Computed values

Q: What does r²SCAN give for the (10-13) face of B8 Ca23 Hg1 O24 Sb8 (P-6m2, #187) (remark: may be polar)?
A: The γ_surf is 0.89 J/m^2.

Task: estimate the r2SCAN+U result for the (011) face of Be1 Ca7 Mn8 O48 Te8 (P1, #1).
Answer: γ_surf 1.03 J/m^2